Calculated properties

* TiN(111) capped by a complete NH layer occupying the next N layer's sites, reaction N-H* + ZnEt2 → N-ZnEt* + C2H6 (first ligand exchange), surface cell area 0.93 nm²: rev-vdW-DF2//r2SCAN+rVV10 (remark: not checked against measurements) precursor-state adsorption energy before reaction (negative = bound) -0.49 eV, net reaction energy including product desorption, from separated reactants to separated products -1.26 eV, E(adsorbed products) − E(separated reactants), before desorption -1.51 eV, energy of desorption of the gaseous product 0.24 eV
* wurtzite ZnO (P63mc), C on O's site, net spin 2 μB at charge 0 and 1 μB at charge -1: HSE06 + one-dimensional multiphonon theory (remark: from an extrapolated curve; other routes probably dominate; such values missed their lab check badly, and real capture can be far faster) direct multiphonon-emission cross section for valence-band hole capture at 300 K, q = -1 8e-22 cm², direct multiphonon-emission cross section for valence-band hole capture at 150 K, q = -1 3.4e-23 cm², direct multiphonon-emission cross section for valence-band hole capture at 450 K, q = -1 1.5e-20 cm², direct multiphonon rate coefficient for hole capture at T = 300 K into the defect with initial charge q = -1 7.1e-15 cm³/s, activation energy of the hole capture cross section near 300 K for charge state -1 0.17 eV
* hydroxylated α-cristobalite SiO2(101) (single silanols, 4.9 OH/nm²), Cl atom (in ClH2NOV; bonded to V) of the adsorbed product of the step O-VOCl2* + NH3 → O-VOCl(NH2)* + HCl (earlier: VOCl3 binds at O-H and loses Cl as HCl), adsorbed at a surface density of 0.61 × 10¹⁴ per cm²: r2SCAN ΔSCF on r2SCAN+rVV10 geometries (remark: not checked against measurements; the product may have lower forms) Cl 2p3/2 BE shift (reference: Cl attached to V in VOCl3 vapor) -1.29 eV, initial-state contribution to the Cl 2p3/2 core-level shift relative to Cl bonded to V in gas-phase VOCl3 -0.77 eV, core-hole screening part of the Cl 2p3/2 CLS relative to Cl bonded to V in an isolated VOCl3 molecule -0.52 eV
* fluorinated (-111) surface of monoclinic HfO2 with 18.3 F atoms per nm², C atom (bonded to 3 H and C, and to Hf of the surface) of intact adsorbed AlMe2(OiPr), adsorbed at a surface density of 0.76 × 10¹⁴ per cm²: HSE06 ΔSCF on r2SCAN+rVV10 geometries (remark: not checked against measurements; the surface is metastable, as it has a lower form; a bond of the surface opens) ΔEB(C 1s) vs. C bonded to 3 H and C in AlMe2(OiPr)(g) 2.11 eV
* splitting of surface-bound SiH4 into adsorbed SiH3 and one hydrogen adatom on the silicon-terminated (10-12) face of NbSi2 precovered with 16.9 niobium atoms per square nanometer, 1.53 nm² surface supercell: harmonic transition-state theory on RPBE//rev-vdW-DF2 (remark: the surface itself rearranges; the layer rearranges into a lower form than its reference; an adsorbed state may be short-lived; counts from the reactant's rearranged layer; the layer is metastable) log10 of the reverse rate constant in s⁻¹ at 300 °C, per site at unit coverages 7.3
* α-Al2O3 (R-3c), Sc on Al's site, in its lowest form at each charge: hybrid DFT (HSE06) (remark: not checked against measurements) (+/0) charge transition level above the VBM 0.17 eV, shift per unit pressure of the (+1/0) defect level measured from the valence band edge, ET − EV -11 meV/GPa, ∂(E_CBM − ε(+1/0))/∂P 62 meV/GPa
* homogeneous gas reaction in which WBr5 and SiH2I2 swap ligands to yield WBr4I and SiH2BrI: ωB97X-D3(BJ) r_W–I (new bond in product 1) 2.56 Å, Mayer bond index for the W-I bond formed in the first product 1.30, net atomic charge of W in the first product by Hirshfeld partitioning 0.35 e, d(Si–Br) of the new bond in the second product 2.20 Å, Si–Br Mayer bond order in the second product (new bond) 1.17, q(Si) (Hirshfeld, second product) 0.27 e
* the aqueous reaction HF + AlCl2(NH2)(H2O) → NH3 + AlFCl2(H2O), undissociated molecules at 1 mol/L in pure water, no explicit solvent: ωB97M-V/SMD//B3LYP-D4 (remark: checked against only a few measurements; the continuum hydrates HF too weakly) Gibbs free energy change for the reaction at 25 °C -18.2 kJ/mol, reaction energy (electronic, no ZPE or thermal corrections) -12.4 kJ/mol
* amorphous Ru50Zr50 with one Zr atom replaced by V, mean value over the sites sampled: PBEsol on r2SCAN geometries (remark: not checked against measurements; a learned potential made the glass; only 1 site gave a value; sites were chosen for an easy hop of the host's atom) binding energy of the solute–V_Zr pair at neighbouring sites (positive = bound) -0.21 eV, vacancy exchange barrier with a neighboring Zr vacancy 0.45 eV
* LaF3(0001) surface, ligand transfer F* + AlCl(CH3)2 → CH3* + AlFCl(CH3), which hands CH3 to a top La atom (originally bonded to 9 F; already with 1 CH3 in place of as many F), surface unit cell of 1.33 nm²: HSE06-D3(BJ)//r2SCAN+rVV10 (remark: r2SCAN+rVV10 missed its lab check on barriers; a higher saddle may lie on the way; a lower path may exist; the ligand ends on another atom) Ea,overall (largest rise from any state to a later one, incl. desorption) 2.91 eV
* amorphous InGaZnO4 with 6.9 OH/nm², band of the O-H stretch of hydrogen-bonded OH bonded to Ga and In (the higher in wavenumber of 2 such; one mode per cell) at the reacting site before the step O-H* + O-WF5* → (O)2WF4* + HF (earlier: WF6 binds at O-H and loses F as HF), 1.2 nm² supercell: rev-vdW-DF2 (remark: one small patch, and a learned potential made the glass) avg. bond length (stretching bonds) 0.983 Å
* titanium (P6_3/mmc), S at a vacancy trap site, equilibrium vacancies, 1 bar S2, compound formation excluded: r2SCAN+rVV10 on rescaled r2SCAN geometries (remark: not checked against measurements; beyond the dilute limit, so only a formal value) log₁₀ solubility of S (S/host atomic ratio) at 100 °C 22.7, log₁₀ solubility of S (S/host atomic ratio) at 400 °C 10.8, log₁₀ solubility of S (S/host atomic ratio) at 800 °C 5.3
* TiTaN2 (I4_1/amd), substitutional Nb impurity at the Ta site (NbTa), atomically ordered alloy: RPBE on r2SCAN geometries (remark: not checked against measurements) Nb impurity formation energy, referenced to bulk Nb and bulk Ta -0.10 eV
* Zn_6/β-Si3N4(10-10) with surface NH2 and NH densities of 4.5 and 4.5 nm⁻², respectively, lowest-energy structure found, unreacted with the surface: r2SCAN+rVV10 (remark: this method missed its lab check; a lower structure may have been missed) binding energy per atom relative to isolated adatoms (positive = bound) 0.44 eV, ΔE for detaching one adatom to infinite separation on the surface 0.50 eV, E_f/atom, referenced to the bulk metal 1.00 eV, average binding energy per atom of the supported cluster, free-atom reference (positive = bound) 0.68 eV, E_4 + E_2 − EN (adsorbed clusters, N the total number of atoms) 0.72 eV, E_3 + E_3 − EN (adsorbed clusters, N the total number of atoms) 1.08 eV
* alpha-gallium oxide (R-3c), Al in an interstitial position (Al_i), +3 charge state, 1 × 10²⁰ defects per cm³, excluding phonon scattering by free carriers: r2SCAN + T-matrix and Boltzmann transport (remark: this method missed its lab check on dopants that give free carriers; the defect's scattering is probably a little low) in-plane (⊥ c) lattice thermal conductivity at 300 K 11.8 W m-1 K-1, c-axis lattice thermal conductivity κL at 300 K 12.8 W m-1 K-1
* silicon, substitutional Zn neighboring substitutional Zn (ZnSi–ZnSi), total spin moment of 2 μB in the 0 charge state and 1 μB in the -1 charge state: HSE06 + one-dimensional multiphonon theory (remark: the spin is unsure; from an extrapolated curve; other routes probably dominate; such values missed their lab check badly, and real capture can be far faster) direct multiphonon-emission cross section for valence-band hole capture at 300 K, q = -1 1.8e-16 cm², direct multiphonon-emission cross section for valence-band hole capture at 150 K, q = -1 3.4e-17 cm², direct multiphonon-emission cross section for valence-band hole capture at 450 K, q = -1 5.8e-16 cm², direct multiphonon rate coefficient for hole capture at T = 300 K into the defect with initial charge q = -1 2.8e-09 cm³/s, activation energy of the hole capture cross section near 300 K for charge state -1 0.07 eV
* monoclinic ZrO2 (P21/c), Cr on Zr's site, charge 0, spin 1, about C1 symmetry, nucleus: Cr with 6 O at 1.79 to 2.33 Å, part of the defect and with the most spin: DD-PBE0 on HSE06 geometries ∫(ρ↑ − ρ↓) dV over the atom's Voronoi cell 2.040 electrons
* a Si dangling bond (backed by three C) with added Cl near the interface of Al2O3 on 4H-SiC(0001), 0.9 Å into the 4H-SiC from interface 1, the Si face, (0001), of 4H-SiC against Al2O3: HISS (remark: one site in one model; the site was built around H, so may be tight; a lower structure may be missing; not checked against measurements) binding energy with respect to atomic Cl (positive = exothermic binding), q = 0 → 0 2.79 eV, binding energy relative to an isolated Cl atom (positive if bound) with the Fermi level at the 4H-SiC valence band maximum 0.82 eV, binding energy with respect to free atomic chlorine for a mid-gap Fermi level in 4H-SiC (positive means favourable) 2.66 eV, Cl binding energy relative to the gas-phase atom (positive when bound, electron chemical potential at the 4H-SiC CBM) 2.12 eV
* aluminum nitride, vacancy on the Al sublattice neighboring a substitutional Sc impurity at the Al site (VAl–ScAl), charge -2, spin 1/2, about C1 symmetry, nucleus: Sc with 5 N at 1.93 to 2.72 Å, part of the defect, 4.36 Å from the atom with the most spin: PBEsol on HSE06 geometries (remark: transition-metal guests' couplings missed their lab check) ⁴⁵Sc isotropic hfc constant -0.83 MHz, b(⁴⁵Sc) (where A∥ = a + 2b) -0.36 MHz
* amorphous InGaZnO_x (In/Ga/Zn molar ratio 2/1/1), In atom (with a share of the trapped electrons; neighbours O at 2.08, 2.15 and 2.18 Å; nearest metal In at 2.85 Å; 2.3 Å from the defect) at an O vacancy holding one H (charge -1; as H on metal; the missing O was bonded to 1 In and 2 Ga; nearest metals Ga at 1.9 Å, Ga at 2.0 Å, In at 2.3 Å, In at 3.0 Å and Zn at 3.5 Å): DFT (r2SCAN) (remark: a learned potential made the glass; it may ionize in a larger cell; metals trap two of the electrons, and in HSE06 such forms are almost never as stable as charge +1) Δns in the atomic sphere relative to the same atom without the defect 0.19
* a-In-Ga-Zn-O (In:Ga:Zn = 1:4:1) containing an H_i defect, averaged over samples: r2SCAN + transition-state theory (remark: a learned potential made the glass; the activation energy is too high, to judge by measurements) log10 D_eff [cm²/s] (T = 100 °C, EF = CBM, trapping at q = -1) -19.3, log10 D_eff [cm²/s] (T = 200 °C, EF = CBM, trapping at q = -1) -15.5
* Ge(110) with a single hydrogen atom chemisorbed on each first-layer germanium atom, etch step (*Ge)(*GeH)Ge(OH)2 + HF(g) → (*Ge)GeF(OH)2 + *GeH2 (HF breaking the Ge-Ge chain bond; once the site has reacted with 1 H2O), 1.36 nm² supercell: transition-state theory on rev-vdW-DF2//r2SCAN+rVV10 (remark: r2SCAN+rVV10 missed its lab check on barriers; a higher saddle may lie on the way) log10 reaction rate (s⁻¹ per free site, from gas, 1 Torr, 25 °C) -14.2, log10 reaction rate (s⁻¹ per free site, from gas, 1 Torr, 250 °C) -6.9, log10 reaction rate (s⁻¹ per free site, from gas, 1 Torr, 600 °C) -2.9, log10 of the forward rate constant (s⁻¹) at 25 °C, starting from the adsorbed reactant -13.2, log10 of the forward rate constant (s⁻¹) at 250 °C, starting from the adsorbed reactant -2.2, log10 of the forward rate constant (s⁻¹) at 600 °C, starting from the adsorbed reactant 3.8
* reaction Ir(EtCp)(chd)* → Ir(chd)* + (EtCp)* on Ir(111) precovered with 3.7 NH per nm², 1.61 nm² cell, chd: 1,3-cyclohexadiene: rev-vdW-DF2 (remark: this method missed its lab check on clean surfaces' barriers; the layer has a lower arrangement that the search missed; the search may have missed a lower arrangement of the layer; any barrier to entering the layer is left out; DFT didn't follow the whole path; the saddle is mainly another motion than the bond's breaking) apparent activation barrier, referenced to the gas-phase reactant 0.20 eV
* the reaction CH3NH* → CH2NH* + H* on Pt(111): harmonic transition-state theory on rev-vdW-DF2 (remark: this method missed its lab check on barriers) decadic logarithm of the forward rate coefficient in s⁻¹ at 200 °C 8.0, decadic logarithm of the forward rate coefficient in s⁻¹ at 300 °C 8.9, decadic logarithm of the forward rate coefficient in s⁻¹ at 400 °C 9.6, log10 of the reverse rate constant in s⁻¹ at 300 °C, per site at unit coverages 6.2
* amorphous Si40O40N18C10H14 cell representing SiOCN with 11 at.% H, reaction Si-N + CH3OH → Si-OCH3 + H-N of one molecule with one Si-N bond, one site chosen for a low-lying product: 1.75 Å bond, attacked Si with 2 O and 2 N neighbors, leaving N with 3 Si neighbors, angles to the bond 125° and 126°: r2SCAN+rVV10 (remark: this method missed its lab check on reaction energies; the glass is a bond-switching model) ΔE_rxn (vs. free molecule + empty glass, negative = favourable) -1.50 eV
* single interstitial Ru atom in a-TeO2, defect charge +3, energetically preferred site of each cell, arithmetic mean over cells: DFT (r2SCAN) (remark: this method missed its lab check; a learned potential made the glass) nearest-neighbor distance of Ru 1.96 Å
* Ni on Si's site near the interface of pseudomorphic Si0.75Ge0.25 on Si(001), 2.1 Å into the Si0.75Ge0.25 from interface 1, at a site bonded to 4 Si: hybrid DFT (HSE06) (remark: one site in one model; this method missed its lab check) isotropic Ni-61 hyperfine coupling constant of the atom with the largest spin density, charge state +1 20.5 MHz
* amorphous indium-gallium oxide (1:5 In:Ga), In atom (bonded to 5 O; to 6 O without the defect; 3.42 Å from the defect) at an O vacancy (charge 0; the missing O was bonded to 1 In and 2 Ga; nearest metals In at 1.4 Å, Ga at 1.5 Å, Ga at 2.5 Å, In at 3.4 Å and Ga at 3.6 Å): DFT (r2SCAN) (remark: such values missed their lab check, which had only other elements; a learned potential made the glass) C_Q(¹¹⁵In) 182 MHz, electric-field-gradient (EFG) asymmetry η 0.72
* ZnTe (F-43m), Al on Zn's site, charge +1, no free-carrier scattering, 1e20 defects/cm³: HSE06 (partly with r2SCAN force constants) + T-matrix and Boltzmann transport (remark: the same calculation in r2SCAN missed its lab check on dopants that give free carriers; the defect's scattering is probably a little low) lattice thermal conductivity κL at 300 K including only the force-constant perturbation of the defect 16.9 W m-1 K-1
* amorphous InGaZnO_x (In/Ga/Zn molar ratio 5/1/3), In atom (bonded to 6 O; 2.68 Å from the defect) at interstitial H (charge +1; as a hydroxyl; nearest metals Zn at 2.6 Å, In at 2.6 Å, In at 2.7 Å, In at 2.7 Å and In at 2.8 Å): DFT (r2SCAN) (remark: not checked against measurements; a learned potential made the glass; without the cell's charged background, about 0.2 eV higher per unit of positive charge; with the core hole its sign may differ) initial-state contribution to the In 1s binding energy shift from the average over In atoms in the defect-free film 0.36 eV, initial-state In 1s core-level binding energy shift relative to the same atom in the defect-free structure 0.23 eV
* amorphous In-Zn oxide (In:Zn = 1:2), O atom (neighbours Zn at 1.90 Å (which has 4 O), Zn at 1.91 Å (4 O), Zn at 1.92 Å (4 O); 2.16 Å from the defect) at an O vacancy (charge 0; the missing O was bonded to 2 In and 2 Zn; nearest metals Zn at 2.1 Å, Zn at 2.2 Å, In at 2.3 Å, In at 2.6 Å and Zn at 3.3 Å): LAK on r2SCAN geometries (remark: such values missed their lab check; a learned potential made the glass) oxygen-17 quadrupolar coupling C_Q 4.31 MHz, electric-field-gradient (EFG) asymmetry η 0.22
* SiH3 adsorbed on Si-terminated Mo3Si(110) precovered with 14.8 Si per nm², 1.35 nm² cell: r2SCAN+rVV10//rev-vdW-DF2 (remark: the same calculation in rev-vdW-DF2 missed its lab check on clean surfaces; the surface itself rearranges; the layer has a lower arrangement that the search missed) E_f (vs. SiH4(g), H2(g)) -0.54 eV, E_ads − E_ads(clean surface), positive if weaker 0.78 eV